DFT results

1. C4H13NO6P2Zn (space group P-1): r2SCAN+rVV10 hydrostatic pressure coefficient of the energy gap 102 meV/GPa, computed volume deformation potential of the band gap a$_V$ -2.02 eV, computed logarithmic volume derivative of the minimum direct bandgap -1.78 eV, B 19.7 GPa
2. BiFeO(AsO$_4$) (space group P$\bar{1}$): r2SCAN+U hydrostatic pressure coefficient of the energy gap -3.5 meV/GPa, computed volume deformation potential of the band gap a$_V$ 0.23 eV, computed logarithmic volume derivative of the minimum direct bandgap 0.13 eV, logarithmic volume derivative of the magnetic moment 0.03, B 65.1 GPa
3. Fe$_8$O$_9$ (space group P$\bar{1}$): r2SCAN+U hydrostatic pressure coefficient of the energy gap -20.5 meV/GPa, computed volume deformation potential of the band gap a$_V$ 3.20 eV, computed logarithmic volume derivative of the minimum direct bandgap 3.21 eV, logarithmic volume derivative of the magnetic moment 0.11, B 156 GPa
4. MnInF$_3$ (space group Pm$\bar{3}$m): r2SCAN+U hydrostatic pressure coefficient of the energy gap -48.1 meV/GPa, computed volume deformation potential of the band gap a$_V$ 3.53 eV, logarithmic volume derivative of the magnetic moment 0.07, B 73.5 GPa
5. BaCa$_2$ZnO$_4$ (space group Cmcm): DFT (r2SCAN) hydrostatic pressure coefficient of the energy gap 7.5 meV/GPa, computed volume deformation potential of the band gap a$_V$ -0.78 eV, B 104 GPa
6. Ba$_2$TiO$_3$F (space group P4/nmm): r2SCAN+U hydrostatic pressure coefficient of the energy gap -16.6 meV/GPa, computed volume deformation potential of the band gap a$_V$ 1.57 eV, computed logarithmic volume derivative of the minimum direct bandgap 1.55 eV, logarithmic volume derivative of the magnetic moment 0.19, B 94.1 GPa
7. C$_{10}$H$_8$ClMnN$_3$O$_2$ (space group P$\bar{1}$): r2SCAN+rVV10 hydrostatic pressure coefficient of the energy gap -113 meV/GPa, computed volume deformation potential of the band gap a$_V$ 1.26 eV, computed logarithmic volume derivative of the minimum direct bandgap 1.05 eV, logarithmic volume derivative of the magnetic moment 0.00, B 11.1 GPa
8. C3H5N2NaO4S (space group P21/c): r2SCAN+rVV10 hydrostatic pressure coefficient of the energy gap -18.1 meV/GPa, computed volume deformation potential of the band gap a$_V$ 0.42 eV, computed logarithmic volume derivative of the minimum direct bandgap 0.63 eV, B 23.0 GPa
9. BaAgNbSe$_4$ (space group P2$_1$/m): r2SCAN+rVV10 hydrostatic pressure coefficient of the energy gap -78.5 meV/GPa, computed volume deformation potential of the band gap a$_V$ 2.04 eV, computed logarithmic volume derivative of the minimum direct bandgap 1.71 eV, B 26.0 GPa
10. La2CuScTe5 (space group Cmc21): r2SCAN+rVV10 hydrostatic pressure coefficient of the energy gap -23.3 meV/GPa, computed volume deformation potential of the band gap a$_V$ 1.33 eV, computed logarithmic volume derivative of the minimum direct bandgap 1.33 eV, B 56.9 GPa
11. Ba4In2O7 (space group Cmcm): r2SCAN+rVV10 hydrostatic pressure coefficient of the energy gap 92.0 meV/GPa, computed volume deformation potential of the band gap a$_V$ -4.96 eV, computed logarithmic volume derivative of the minimum direct bandgap -4.73 eV, B 54.0 GPa
12. potassium hexaiodorhenate (K$_2$ReI$_6$) (space group P2$_1$/c): r2SCAN+rVV10 hydrostatic pressure coefficient of the energy gap -154 meV/GPa, computed volume deformation potential of the band gap a$_V$ 2.19 eV, computed logarithmic volume derivative of the minimum direct bandgap 1.58 eV, logarithmic volume derivative of the magnetic moment 0.14, B 14.2 GPa
13. YBiTeO$_6$ (space group P$\bar{3}$1c): DFT (r2SCAN) hydrostatic pressure coefficient of the energy gap 5.6 meV/GPa, computed volume deformation potential of the band gap a$_V$ -0.66 eV, computed logarithmic volume derivative of the minimum direct bandgap -0.66 eV, B 119 GPa
14. MnPdTeO6 (space group P-31c): r2SCAN+U hydrostatic pressure coefficient of the energy gap -41.7 meV/GPa, computed volume deformation potential of the band gap a$_V$ 4.96 eV, computed logarithmic volume derivative of the minimum direct bandgap 4.96 eV, logarithmic volume derivative of the magnetic moment 0.09, B 119 GPa
15. C12H18 (space group P-1): r2SCAN+rVV10 hydrostatic pressure coefficient of the energy gap -169 meV/GPa, computed volume deformation potential of the band gap a$_V$ 2.06 eV, computed logarithmic volume derivative of the minimum direct bandgap 0.98 eV, B 12.2 GPa
16. ordered SrSe$_{0.2}$S$_{0.8}$ (space group C2/m): r2SCAN+rVV10 hydrostatic pressure coefficient of the energy gap -41.1 meV/GPa, computed volume deformation potential of the band gap a$_V$ 2.16 eV, computed logarithmic volume derivative of the minimum direct bandgap 1.71 eV, B 52.6 GPa
17. zinc selenate (ZnSeO$_4$) (space group Pnma): DFT (r2SCAN) hydrostatic pressure coefficient of the energy gap 24.9 meV/GPa, computed volume deformation potential of the band gap a$_V$ -1.63 eV, computed logarithmic volume derivative of the minimum direct bandgap -1.63 eV, B 65.4 GPa
18. Ba$_4$SiAs$_4$ (space group P$\bar{4}$3n): r2SCAN+rVV10 hydrostatic pressure coefficient of the energy gap -22.6 meV/GPa, computed volume deformation potential of the band gap a$_V$ 0.95 eV, computed logarithmic volume derivative of the minimum direct bandgap 0.72 eV, B 41.8 GPa
19. Ag$_7$CoF$_{12}$ (space group P$\bar{1}$): r2SCAN+U hydrostatic pressure coefficient of the energy gap 30.9 meV/GPa, computed volume deformation potential of the band gap a$_V$ -1.40 eV, computed logarithmic volume derivative of the minimum direct bandgap -1.20 eV, logarithmic volume derivative of the magnetic moment -0.24, B 45.5 GPa
20. ErHP$_4$O$_{12}$ (space group P2$_1$/c): DFT (r2SCAN) (remark: 4f levels left out) hydrostatic pressure coefficient of the energy gap 76.7 meV/GPa, computed volume deformation potential of the band gap a$_V$ -2.88 eV, computed logarithmic volume derivative of the minimum direct bandgap -3.56 eV, B 37.6 GPa
21. MnTiO3 (space group C2/m): r2SCAN+U hydrostatic pressure coefficient of the energy gap -24.7 meV/GPa, computed volume deformation potential of the band gap a$_V$ 2.52 eV, computed logarithmic volume derivative of the minimum direct bandgap 2.56 eV, logarithmic volume derivative of the magnetic moment 0.08, B 102 GPa [observed: MnTiO3 (LiNbO3 type, MnTiO3 II, R3c): bulk modulus = 158 GPa]
22. CaCu$_3$O$_4$ (space group Pm$\bar{3}$n): DFT (r2SCAN) hydrostatic pressure coefficient of the energy gap -2.9 meV/GPa, computed volume deformation potential of the band gap a$_V$ 0.48 eV, computed logarithmic volume derivative of the minimum direct bandgap 0.08 eV, logarithmic volume derivative of the magnetic moment 0.25, B 168 GPa
23. CrZrVO6 (space group P42nm): r2SCAN+U hydrostatic pressure coefficient of the energy gap -17.7 meV/GPa, computed volume deformation potential of the band gap a$_V$ 3.79 eV, computed logarithmic volume derivative of the minimum direct bandgap 3.60 eV, logarithmic volume derivative of the magnetic moment 0.18, B 214 GPa
24. FeP$_3$O$_{11}$ (space group C2/c): r2SCAN+U hydrostatic pressure coefficient of the energy gap 47.4 meV/GPa, computed volume deformation potential of the band gap a$_V$ -0.62 eV, computed logarithmic volume derivative of the minimum direct bandgap -0.62 eV, logarithmic volume derivative of the magnetic moment 0.00, B 13.1 GPa